{"compound": "Hf3VS8", "space_group": "P2/m, no. 10", "system": "neutral Hf vacancy (site 3 of 3), cell size N_atoms = 24", "method": "rVV10", "density of states within about 0.4 eV of the Fermi level [states/eV per atom]": 0.364, "spin polarisation near the Fermi level [%]": -22.51, "net spin moment of the cell [μB]": 1.655, "largest spin moment on one atom [μB]": 0.374}
{"compound": "SrIrIn2", "space_group": "Cmcm, no. 63", "system": "substitutional Ba on the Sr site, 1/8 substitution", "method": "HISS", "density of states within about 0.4 eV of the Fermi level [states/eV per atom]": 0.385}
{"compound": "TaPtGe", "space_group": "Pnma, no. 62", "method": "HSE06", "density of states within about 0.4 eV of the Fermi level [states/eV per atom]": 0.392}
{"compound": "Ni5SnGe", "space_group": "P4/mmm, no. 123", "system": "substitutional Si on the Ge site, 1/4 substitution", "method": "HSE06", "density of states within about 0.4 eV of the Fermi level [states/eV per atom]": 0.198}
{"compound": "V2Pd", "space_group": "Fd-3m, no. 227", "system": "neutral Pd vacancy, cell size N_atoms = 24", "method": "PBEsol", "density of states within about 0.4 eV of the Fermi level [states/eV per atom]": 0.983}
{"compound": "Sr2N2I", "space_group": "C2/c, no. 15", "method": "PBEsol", "density of states within about 0.4 eV of the Fermi level [states/eV per atom]": 0.400}
{"compound": "In5Sn6", "space_group": "C2/m, no. 12", "method": "r²SCAN", "density of states within about 0.4 eV of the Fermi level [states/eV per atom]": 0.427}
{"compound": "Co6AgCu", "space_group": "C2/m", "system": "neutral Ag vacancy, 32-atom cell", "method": "r²SCAN", "density of states within about 0.4 eV of the Fermi level [states/eV per atom]": 0.837, "spin polarisation near the Fermi level [%]": -70.72, "net spin moment of the cell [μB]": 45.53, "largest spin moment on one atom [μB]": 1.991}
{"compound": "Ta2W2Se7Te", "space_group": "Pm, no. 6", "method": "r²SCAN+rVV10", "density of states within about 0.4 eV of the Fermi level [states/eV per atom]": 0.421}
{"compound": "fcc Fe", "space_group": "Fm-3m, no. 225", "system": "substitutional Pt impurity, 1/27 substitution", "method": "optB88-vdW", "density of states within about 0.4 eV of the Fermi level [states/eV per atom]": 1.362, "spin polarisation near the Fermi level [%]": -47.71, "net spin moment of the cell [μB]": 68.28, "largest spin moment on one atom [μB]": 2.613}
{"compound": "Ca2Ga5Al3", "space_group": "P-4m2, no. 115", "method": "PBEsol", "density of states within about 0.4 eV of the Fermi level [states/eV per atom]": 0.269}
{"compound": "IrAl3", "space_group": "P63/mmc, no. 194", "system": "substitutional In on the Ir site, 12.5% In-doped", "method": "HSE06", "density of states within about 0.4 eV of the Fermi level [states/eV per atom]": 0.161}
{"compound": "PdZrMoSe6", "space_group": "Cm, no. 8", "method": "OFR2", "density of states within about 0.4 eV of the Fermi level [states/eV per atom]": 0.290}
{"compound": "Y2Pt3CuGe4", "space_group": "P-4m2, no. 115", "system": "neutral Ge vacancy (site 1 of 3), cell size N_atoms = 30", "method": "PBEsol", "density of states within about 0.4 eV of the Fermi level [states/eV per atom]": 0.448}
{"compound": "YAu6Al", "space_group": "C2/m, no. 12", "system": "neutral Au-on-Y antisite, cell size N_atoms = 32", "method": "r²SCAN", "density of states within about 0.4 eV of the Fermi level [states/eV per atom]": 0.295}
{"compound": "Mn2Fe3Ni7", "space_group": "F222", "system": "Pt substituting for Ni (site 3 of 5), 7.14% Pt", "method": "r²SCAN", "density of states within about 0.4 eV of the Fermi level [states/eV per atom]": 0.612, "spin polarisation near the Fermi level [%]": -52.51, "net spin moment of the cell [μB]": 41.95, "largest spin moment on one atom [μB]": 3.632}